Within DFT-r2SCAN, 1.85 at.% Bi-substituted Si (Fd-3m, impurity density 9.2×10²⁰ cm⁻³) (periodic array of neutral dopants, at the undoped r2SCAN lattice, no spin-orbit coupling) (remark: the same calculation in HSE06 missed its lab check) is found to have a Fermi level position with respect to the valence band edge (E_F − E_v) of 0.978 eV, a conduction-electron optical mass m_opt of 0.367 m_e and an unscreened plasma frequency of 1.86 eV.
Within DFT-HSE06, a vacancy of Zn in InGaZnO4 in P2/m (with its cations ordered, net spin 1 μB at charge -1 and 0 μB at charge -2) (remark: one charge is never the lowest (negative U); the carrier changes its orbital on the way; from an extrapolated curve; such barriers missed their lab check, and real ones can be far lower) is found to have a classical activation energy for hole capture at charge -2, from the CC diagram of 0.04 eV.
the reaction IrO(Cp)* → Ir(Cp)* + O* on Ir(111) was studied in r2SCAN+rVV10//rev-vdW-DF2 (remark: the same calculation in rev-vdW-DF2 missed its lab check; the barrier may be far too high, as the path may not begin at the reactant's lowest pose), where its barrier height from the adsorbed reactant to the transition state equals 0.61 eV.
Within optB88-vdW//rev-vdW-DF2, the reaction CCHC* → CHC* + C* on Ru(0001) precovered with 3.9 CO per nm² (1.02 nm² cell) (remark: the same calculation in rev-vdW-DF2 missed its lab check on clean surfaces' barriers) is found to have a barrier height from the adsorbed reactant to the transition state of 0.98 eV, an activation barrier for the back reaction starting from separately adsorbed products of 1.11 eV and a ΔE_TS relative to the clean surface (gas-phase reference for both) of 0.12 eV.
An In atom (with a share of the trapped electrons; neighbours O at 2.13, 2.15 and 2.25 Å; nearest metal Zn at 2.82 Å; 5.15 Å from the defect) at an O vacancy holding one H (charge -1; as H on metal; the missing O was bonded to 2 In and 1 Zn; nearest metals In at 1.9 Å, Zn at 2.1 Å, In at 2.2 Å, In at 3.2 Å and Zn at 3.6 Å) in amorphous indium zinc oxide with an atomic In:Zn ratio of 1:1 was studied in HSE06 ΔSCF on r2SCAN geometries (remark: not checked against measurements; a learned potential made the glass; the structure isn't a minimum in HSE06; it may ionize in a larger cell; metals trap two of the electrons, and in HSE06 such forms are almost never as stable as charge +1; without the cell's charged background, about 0.2 eV higher per unit of positive charge), where its In 3d chemical shift in binding energy, referenced to the average of all In sites in the defect-free film equals -0.63 eV.
non-polar orthorhombic (Pbcn) HfO2 with uncompensated vacancies on 6.25% of the O sites (stress-free, Hf32O60 cell) was studied in HSE06 on r2SCAN+rVV10 geometries (remark: not checked against measurements), where its energy of the highest filled state with respect to the polar Pca2_1 phase's, with the anions as the alignment reference equals 0.15 eV and its ΔE_CBM vs polar Pca21 phase (anion alignment) equals -0.16 eV.
Mo(110) surface under thermal ALD of Mo with MoF6, CH3CH2I and H2 supplied in turn (doses: 10 Pa for 2 s then 100 Pa for 10 s then 100 Pa for 10 s, with 5 s purges) was studied in a mean-field microkinetic model on rev-vdW-DF2 (worse than guessing on published processes) (remark: this model missed its lab check; the precursor may go on decomposing, so the real window may end far lower; the film may be impure; by-products leave only because the model's crowding weakens their binding), where its minimum temperature of the ALD window, scanned from 50 to 400 °C equals 250 °C and its ALD process window, max. temperature (50–400 °C scanned) equals 400 °C.
Within CCSD(T)//ωB97X-D3(BJ), the ionizing electron–MnH(CO)2 collision in the gas phase that yields the MnH(CO) cation, a neutral CO fragment and 2 free electrons (remark: not checked against measurements; a ground state's spin is unsure) is found to have an E_th (thermochemical, 0 K) of 7.18 eV.
A recoiling Ge atom in germanium in Fd-3m, cubic (bonded to 4 Ge, 144-atom cell at 0 K, kicked along [0.69 1 -0.38], 54° from pointing at a bonded neighbour, on a line that passes 1.3 Å from the Ge atom 4.5 Å ahead, one trajectory after a recoil of 27.1 eV) was studied in r2SCAN molecular dynamics, where its PKA displacement magnitude Δr(t = 669.98 fs) equals 7.26 Å.
Within r2SCAN+rVV10, the La2O3 (0001) facet (hexagonal phase, hydroxylated with OH, rearranged) with Br in place of OH at an areal density of 0.8 nm⁻² (1.20 nm² cell) is found to have a total number of ruptured back bonds in the cell of 0.0.
Within RPBE//r2SCAN+rVV10, the reaction Cu* + Htfac(g) → Cu(tfac)* + H* (on O) (tfac = trifluoroacetylacetonate) at a top Cu atom (originally bonded to 1 O) on clean Cu2O(111) surface (1.24 nm² cell) (remark: not checked against measurements) is found to have an energy change on ligand uptake of 0.09 eV.
S on O's site in YAG (Y3Al5O12) in Ia-3d (in the growth that favours it most, with chemical potentials relative to the elements of 0 eV for S and -2.56 eV for O) was studied in r2SCAN with HSE06 band edges (remark: an unsure finite-size correction; not checked against measurements), where its defect formation energy of the +6 charge state for E_F at the valence band edge equals -6.52 eV, its defect formation energy of the +5 charge state for E_F at the valence band edge equals -4.99 eV, its defect formation energy of the +4 charge state for E_F at the valence band edge equals -4.46 eV and its defect formation energy of the +3 charge state for E_F at the valence band edge equals -2.35 eV.
P substituting for Al at the coincidence interface of Al3Sc(111) with two sheets of graphene (substituting on the most open Al site, one solute atom per 0.87 nm², matched at 3:16 surface cells, rotated by 30°, graphene strained by 1.8% and 1.8%) was studied in r2SCAN+rVV10 (remark: not checked against measurements; an idealized interface, with no sites tried inside the graphene), where its energy change on moving the solute from a substitutional site in bulk Al3Sc to the segregation site equals -1.21 eV.
The etch step (*Si)SiHF2 + HCl(g) → *SiH + SiHClF2(g) (HCl breaking the last Si-Si back bond) on hydrogen-terminated silicon (111) with one Si-H bond per top-layer atom (1.15 nm² cell) was studied in transition-state theory on HSE06-D3(BJ)//r2SCAN+rVV10 (remark: r2SCAN+rVV10 missed its lab check on barriers), where its log10(r/s⁻¹) for barrier crossing per vacant site from the gas at 1 Torr and 25 °C equals -19.1, its log10(r/s⁻¹) for barrier crossing per vacant site from the gas at 1 Torr and 250 °C equals -10.0, its log10(r/s⁻¹) for barrier crossing per vacant site from the gas at 1 Torr and 600 °C equals -5.0, its log₁₀ of the surface reaction rate constant k (s⁻¹) from the adsorbed state at 25 °C equals -13.2 and its log₁₀ of the surface reaction rate constant k (s⁻¹) from the adsorbed state at 250 °C equals -2.8.
Within PBE0-D3(BJ) on r2SCAN+rVV10 geometries, the reaction Nb-O + H2O → Nb-OH + H-O of one molecule with one Nb-O bond in a-Nb2O5 (at one 3.99 Å bond picked for a low transition state, with the attacked Nb bonded to 6 O, and the leaving O to 2 Nb at angles of 55° and 167° to the bond) (remark: a learned potential made the glass) is found to have a calculated band gap at Γ of the host cell before the molecule is added of 4.87 eV.
The reaction [C5H14NSi]* + AlEt3 → Et* + [C5H14NSi]AlEt2* (AlEt3 = triethylaluminium) at a full inhibitor layer of (dimethylamino)trimethylsilane (bound by SiMe3(NMe2) → SiC5H14N* + ½ H2; 2.0 per nm²) on clean W(110) surface (1.48 nm² cell, gas at 10 Pa) was studied in transition-state theory on rev-vdW-DF2//r2SCAN+rVV10 (remark: not checked against measurements; the product can fall back, so it assumes a further step that takes 1 s; with estimated vibrations), where its lg(r_net / s⁻¹) per site, competing pathways excluded, T = 150 °C equals -19.7, its lg(r_net / s⁻¹) per site, competing pathways excluded, T = 250 °C equals -18.0 and its lg(r_net / s⁻¹) per site, competing pathways excluded, T = 350 °C equals -17.6.
A substitutional P impurity at the In site (P(In)) in indium monoantimonide (with the pure elements as reservoirs) was studied in rev-vdW-DF2 with HSE06 band edges (remark: an unsure finite-size correction; a lower state may be missing; not checked against measurements), where its defect formation energy E^f for a mid-gap Fermi level equals 1.48 eV and its ground-state defect charge for E_F − E_V = E_g/2 equals 1 e.
Within DFT (LDA), rutile TiO2 with 2 Al_Ti and 1 V_O per 16-f.u. cell (lowest arrangement found, (101) film at -1% biaxial strain, space group P1, the ideal rutile cell's axes, single domain at 0 K and fixed strain) (remark: the same calculation in r2SCAN+rVV10 missed its lab check; the rutile cell can't hold a distortion that may lower it; for one orientation of the dopants; the cell is polar, so this may be a frozen ferroelectric's response; r2SCAN+rVV10 missed a lab check of how strain shifts anatase's soft mode; undoped rutile TiO2 comes out much too soft) is found to have an electric-field-induced polarisation at 1 MV/cm along the softer of the two film-normal directions of 14.75 μC/cm2 and an out-of-plane W_st at 1 MV/cm (softer field polarity) of 6.32 J/cm³.
Within harmonic transition-state theory on RPBE//rev-vdW-DF2, the reaction Mo(N(CH3)2)3(NH2)* → Mo(N(CH3)2)2(NH2)* + N(CH3)2* on Mo/N-terminated β-Mo2N(001) (remark: the barrier may be too low, as DFT didn't follow the whole path) is found to have a lg(k_fwd/s⁻¹) at 200 °C of 2.0, a lg(k_fwd/s⁻¹) at 300 °C of 3.7, a lg(k_fwd/s⁻¹) at 400 °C of 4.9 and a 300 °C reverse rate constant per site at unit coverages, log10(k/s⁻¹) of -2.4.
Within PBEsol ΔSCF on r2SCAN+rVV10 geometries, an O atom (in O3; bonded to O, and to Si of the surface) of reacted O3 (turned into CH3O3 (with CH3 from the slab, on Si)) on α-cristobalite SiO2(101) with 4.9 Si-CH3 per nm² (coverage 0.61 per nm²) (remark: its lab check passed, but had no case like this; other products may be lower; less sure, as electrons probably drifted into a level that the hole pulls down) is found to have an O 1s binding energy (referenced to the vacuum level of the adsorbate-free surface, calibrated to one measured line) of 537.83 eV and an E_B(O 1s) − E_B(substrate O 1s) of 1.03 eV.
Li on Si's site in 4H-SiC in P63mc (4H polytype, quasi-cubic (k) Si site, neutral, 3 unpaired electrons) was studied in DFT-r2SCAN, where its lithium–carbon distance for the 3 closest carbon neighbors equals 2.08 Å, its Li–C bond-stretching force constant (3 nearest C neighbours) equals 3.0 eV/Å², its d(Li–C) for the 4th nearest C atom equals 2.12 Å and its spring constant along the line from lithium to the 4th closest carbon atom equals 2.2 eV/Å².
Within DFT-HSE06, a Si dangling bond (backed by two Si and one O) near the interface of SiO2 on Si(001) under 1.5% biaxial tension (0.8 Å into the Si from interface 2) (remark: one site in one model; this method failed its lab check) is found to have a defect effective U parameter centered on charge state 0 of 0.78 eV.
Within PBEsol on rescaled r2SCAN geometries, a free-standing 1.95 nm thick (001) film of moly disilicide in I4/mmm, tetragonal (15 atomic layers, both faces Si-terminated and cut 1.29 Å above the next Mo layer, 300 K, current along [010]) (remark: not checked against measurements) is found to have a ballistic conductance per unit width for a Fermi level shift of -0.2 eV of 6.36 G₀/nm, a ballistic conductance per unit width for a Fermi level shift of -0.1 eV of 4.86 G₀/nm, a ballistic conductance per unit width for a Fermi level shift of +0.1 eV of 5.98 G₀/nm and a ballistic conductance per unit width for a Fermi level shift of +0.2 eV of 7.70 G₀/nm.
MoF6 adsorbed on amorphous TiO2 with 4.1 OH/nm² (1.46 nm² cell) was studied in transition-state theory on rev-vdW-DF2//r2SCAN+rVV10 (remark: not checked against measurements; one patch of a glass that a learned potential made), where its log10 of the rate coefficient for molecular desorption in s⁻¹ at 150 °C equals 12.3.
Within r2SCAN+rVV10, a slab model of the orthorhombic Pca21 Hf0.5Zr0.5O2 (100) surface (free-standing, 6 cation layers) (polar axis c, Hf and Zr in alternate planes, at +3% biaxial strain, bare) (remark: not checked against measurements; it may have no barrier to the lower form; only metastable; the k-mesh can miss a band edge) is found to have a depth of the bulk conduction band minimum below the vacuum level of the positive polar face of 3.98 eV and an E_ea relative to the bulk conduction-band edge (negatively polarised face) of 3.50 eV.
A free-standing 0.75 nm thick (100) film of ruthenium monoaluminide in Pm-3m, cubic (5 atomic layers, both faces Al-terminated, with 5.6 O atoms/nm² adsorbed in an ordered layer on the top face, 300 K, current along [010]) was studied in PBEsol on rescaled r2SCAN geometries (remark: not checked against measurements), where its ballistic conductance divided by width (G_b/W) equals 5.52 G₀/nm, its Sharvin conductance per unit area equals 0.575 ×10¹⁵ S/m², its ballistic conductance per unit area relative to bulk equals 0.449, its σ/σ_bulk in the constant relaxation time approximation with τ = τ_bulk equals 0.330 and its G_bal/G_bal,clean along the same crystal direction equals 1.13.
Within DD-RSH-CAM, a substitutional Y impurity at the Al site (Y(Al)) in Al7 N8 Sc1 in Cm, monoclinic (an ordered alloy, on the 2a site with 4 N neighbours at a mean 1.91 Å) (remark: a charge may not be stable) is found to have a (-1/0) level relative to the valence band maximum of 5.97 eV and a (-1/0) level's depth below the conduction band minimum of 0.05 eV.
Within r2SCAN+rVV10, the reaction C3H9OSi* + H* → C3H10OSi at a full inhibitor layer of chlorotrimethylsilane (bound by SiMe3Cl + H* → SiC3H9* + HCl; 2.5 per nm²) on amorphous HfO2 with 6.7 OH/nm² (1.19 nm² cell) (remark: this method missed its lab check on layers' densities and losses; one patch of a glass that a learned potential made) is found to have an activation barrier of 0.80 eV, an energy of reaction to the adsorbed products of 0.79 eV, a reaction energy ΔE, products fully separated of 2.28 eV and an E_des of the gaseous product of 1.49 eV.
Within r2SCAN-D4//ωB97X-D3(BJ), gaseous Si(nBu)Cl3 (name: butyltrichlorosilane) (remark: not checked against measurements) is found to have an ionization energy without geometry relaxation of 10.11 eV, an adiabatic ionization energy of 9.49 eV and an anion vertical electron detachment energy (VEDE) of 2.54 eV.
wurtzite AlN:Hf with 6.25% cation-site substitution and 2.08% of cation sites vacant for charge compensation ((0001) film at -2% biaxial strain, one quasi-random Al44Hf3N48 cell) was studied in r2SCAN+rVV10 (remark: this method missed its lab check), where its electromechanical coupling coefficient k_t² equals 4.8 %.
Within BEEF-vdW on rescaled rev-vdW-DF2 geometries, Hf in place of one Si atom 4.4 Å below the Si-terminated C54-TiSi2(111) surface (axes a < b < c) (remark: the same calculation in rev-vdW-DF2 missed its lab check on pure metals; the clean surface is partly reconstructed) is found to have a substitution energy of Hf for Si relative to bulk Hf and bulk Si of 1.25 eV.
Si–Ge oxidation by H2SO5(aq) in SiGe modeled as the Si(GeH3)(OH)2-GeH3 cluster (3 further explicit waters, etchant at 1 mol/L, its parts already together, one-step oxidation) was studied in PBE0-D3(BJ)/SMD//B3LYP-D4 (remark: this method missed its lab check; the change with temperature is unreliable; a structure keeps a stray imaginary mode; ωB97M-V's barriers for Ge and SiGe are far above those from measured etch rates), where its log10(k_Eyring/s⁻¹) per bond at 80 °C with 1 mol/L pre-associated etchant equals -0.4 and its log10(k_Eyring/s⁻¹) per bond at 130 °C with 1 mol/L pre-associated etchant equals 0.1.